Computed values

tetragonal moly disilicide (MoSi2) (No. 139), freestanding (101) thin film (t = 1.19 nm), 12 atomic layers, both faces Si-terminated and cut 0.99 Å above the next Mo layer, 300 K, current along [1-1-1] by PBEsol on rescaled r2SCAN geometries (remark: not checked against measurements) -> G_ball/W 6.33 G₀/nm, ballistic conductance per unit area 0.415 ×10¹⁵ S/m², ballistic conductance per area normalized to the bulk value 2.67, conductivity relative to bulk at the same constant relaxation time 1.44
MoP (P-6m2), free-standing 1.11 nm thick (0001) film, 7 atomic layers, both faces Mo-terminated, with 5.5 F atoms/nm² adsorbed in an ordered layer on the top face, 300 K, current along [1-100] by PBEsol + non-self-consistent spin-orbit coupling on rescaled r2SCAN geometries (remark: not checked against measurements; functionals differ widely on its moments) -> G_ball/W 9.17 G₀/nm, ballistic conductance per unit area 0.643 ×10¹⁵ S/m², ballistic conductance per area normalized to the bulk value 1.04, conductivity relative to bulk at the same constant relaxation time 0.461, ballistic conductance relative to the clean film along the same crystal direction 0.937
tetragonal copper dialuminide (CuAl2) (No. 140), freestanding (101) thin film (t = 0.75 nm), 12 atomic layers, both faces Al-terminated and cut 0.34 Å above the next Cu layer, with 4.3 H atoms/nm² adsorbed in an ordered layer on the top face, 300 K, current along [010] by PBEsol on rescaled r2SCAN geometries (remark: not checked against measurements) -> G_ball/W 4.71 G₀/nm, ballistic conductance per unit area 0.486 ×10¹⁵ S/m², ballistic conductance per area normalized to the bulk value 0.509, conductivity relative to bulk at the same constant relaxation time 0.297, ballistic conductance relative to the clean film along the same crystal direction 0.706
cubic metallic rhodium (Rh) (No. 225), freestanding (111) thin film (t = 3.08 nm), 14 atomic layers, 300 K, current along [1-21] by PBEsol on rescaled r2SCAN geometries (remark: not checked against measurements; functionals differ widely on its moments) -> G_ball/W 71.7 G₀/nm, ballistic conductance per unit area 1.82 ×10¹⁵ S/m², ballistic conductance per area normalized to the bulk value 0.783, conductivity relative to bulk at the same constant relaxation time 0.660
cubic copper (Cu) (No. 225), freestanding (100) thin film (t = 3.04 nm), 17 atomic layers, 300 K, current along [001] by RPBE on rescaled r2SCAN geometries (remark: not checked against measurements) -> G_ball/W 40.8 G₀/nm, ballistic conductance per unit area 1.01 ×10¹⁵ S/m², ballistic conductance per area normalized to the bulk value 0.963, conductivity relative to bulk at the same constant relaxation time 0.927
tetragonal titanium monoaluminide (TiAl) (No. 123), freestanding (001) thin film (t = 3.05 nm), indices of the four-atom cell, 15 atomic layers, both faces Al-terminated, 300 K, current along [1-10] by DFT (r2SCAN) (remark: not checked against measurements) -> G_ball/W 28.2 G₀/nm, ballistic conductance per unit area 0.716 ×10¹⁵ S/m², ballistic conductance per area normalized to the bulk value 0.851, conductivity relative to bulk at the same constant relaxation time 0.780
cubic IrAl (No. 221), freestanding (110) thin film (t = 2.33 nm), 11 atomic layers, 300 K, current along [001] by RPBE on rescaled r2SCAN geometries (remark: not checked against measurements) -> G_ball/W 13.6 G₀/nm, ballistic conductance per unit area 0.446 ×10¹⁵ S/m², ballistic conductance per area normalized to the bulk value 1.29, conductivity relative to bulk at the same constant relaxation time 1.03
Mo (Im-3m), free-standing 0.91 nm thick (111) film, 10 atomic layers, 300 K, current along [1-21] by DFT (r2SCAN) (remark: not checked against measurements) -> G_ball/W 6.54 G₀/nm, ballistic conductance per unit area 0.557 ×10¹⁵ S/m², ballistic conductance per area normalized to the bulk value 0.467, conductivity relative to bulk at the same constant relaxation time 0.182
TiSi2 (Fddd), free-standing 1.24 nm thick (010) film, with a the shortest axis and c the longest, 18 atomic layers, both faces Si-terminated and cut 0.72 Å above the next Ti layer, 300 K, current along [10-1] by DFT (r2SCAN) (remark: not checked against measurements) -> G_ball/W 7.36 G₀/nm, ballistic conductance per unit area 0.461 ×10¹⁵ S/m², ballistic conductance per area normalized to the bulk value 0.792, conductivity relative to bulk at the same constant relaxation time 0.576
cubic zirconium mononitride (ZrN) (No. 225), freestanding (111) thin film (t = 0.66 nm), 5 atomic layers, both faces Zr-terminated, 300 K, current along [1-21] by PBEsol on rescaled r2SCAN geometries (remark: not checked against measurements) -> Sharvin conductance per unit width with EF shifted by -0.2 eV 8.17 G₀/nm, Sharvin conductance per unit width with EF shifted by -0.1 eV 7.96 G₀/nm, Sharvin conductance per unit width with EF shifted by +0.1 eV 3.99 G₀/nm, Sharvin conductance per unit width with EF shifted by +0.2 eV 5.58 G₀/nm
hexagonal cobalt metal (Co) (No. 194), freestanding (0001) thin film (t = 1.19 nm), 6 atomic layers, 300 K, current along [11-20] by r2SCAN on rescaled PBEsol geometries (remark: not checked against measurements; a lower magnetic state may have been missed) -> G_ball/W 15.5 G₀/nm, ballistic conductance per unit area 1.00 ×10¹⁵ S/m², ballistic conductance per area normalized to the bulk value 0.946, conductivity relative to bulk at the same constant relaxation time 1.11, ratio of majority-spin to total ballistic conductance 57 %
cubic ruthenium monoaluminide (RuAl) (No. 221), freestanding (111) thin film (t = 1.12 nm), 13 atomic layers, both faces Al-terminated, with 6.5 N atoms/nm² adsorbed in an ordered layer on the top face, 300 K, current along [10-1] by RPBE on rescaled r2SCAN geometries (remark: not checked against measurements) -> G_ball/W 8.90 G₀/nm, ballistic conductance per unit area 0.608 ×10¹⁵ S/m², ballistic conductance per area normalized to the bulk value 0.458, conductivity relative to bulk at the same constant relaxation time 0.194, ballistic conductance relative to the clean film along the same crystal direction 0.838
cubic PtAl (No. 198), freestanding (111) thin film (t = 1.13 nm), 16 atomic layers, unlike faces with the top one Pt-terminated and cut 0.87 Å above the next Al layer, 300 K, current along [1-21] by DFT (r2SCAN) (remark: not checked against measurements) -> Sharvin conductance per unit width with EF shifted by -0.2 eV 3.55 G₀/nm, Sharvin conductance per unit width with EF shifted by -0.1 eV 3.15 G₀/nm, Sharvin conductance per unit width with EF shifted by +0.1 eV 3.65 G₀/nm, Sharvin conductance per unit width with EF shifted by +0.2 eV 3.08 G₀/nm
tetragonal niobium monoarsenide (NbAs) (No. 109), freestanding (001) thin film (t = 0.59 nm), 4 atomic layers, unlike faces with the top one Nb-terminated, with 8.3 O atoms/nm² adsorbed in an ordered layer on the top face, 300 K, current along the more conductive in-plane <100> axis by DFT (r2SCAN) (remark: not checked against measurements) -> Sharvin conductance per unit width with EF shifted by -0.2 eV 2.73 G₀/nm, Sharvin conductance per unit width with EF shifted by -0.1 eV 3.25 G₀/nm, Sharvin conductance per unit width with EF shifted by +0.1 eV 3.77 G₀/nm, Sharvin conductance per unit width with EF shifted by +0.2 eV 3.81 G₀/nm
tetragonal tungsten silicide (WSi2) (No. 139), freestanding (110) thin film (t = 0.68 nm), 3 atomic layers, 300 K, current along [1-10] by RPBE on rescaled r2SCAN geometries (remark: not checked against measurements) -> G_ball/W 7.31 G₀/nm, ballistic conductance per unit area 0.823 ×10¹⁵ S/m², ballistic conductance per area normalized to the bulk value 6.19, conductivity relative to bulk at the same constant relaxation time 3.52
cubic cobalt monoaluminide (CoAl) (No. 221), freestanding (111) thin film (t = 3.02 nm), 37 atomic layers, both faces Al-terminated, 300 K, current along [10-1] by DFT-PBEsol (remark: not checked against measurements) -> Sharvin conductance per unit width with EF shifted by -0.2 eV 15.8 G₀/nm, Sharvin conductance per unit width with EF shifted by -0.1 eV 16.6 G₀/nm, Sharvin conductance per unit width with EF shifted by +0.1 eV 16.2 G₀/nm, Sharvin conductance per unit width with EF shifted by +0.2 eV 19.7 G₀/nm